When Li₃O₁₆V₆ (#6) is calculated with r2SCAN (remark: the magnetic order is undecided), the maximum local magnetic moment is 0.33 μ_B, the magnetisation μ0M is 0.04 T, the absolute spin polarisation at the Fermi level is 100 % and the energy of the lowest non-ferromagnetic order relative to the ferromagnetic state is -2 meV per magnetic atom.
We ran r2SCAN+rVV10 on As₂MnSr₂ (#36) and found that its maximum local magnetic moment is 4.14 μ_B, its magnetisation μ0M is 0.00 T and its energy of the lowest non-ferromagnetic order relative to the ferromagnetic state is -75 meV per magnetic atom.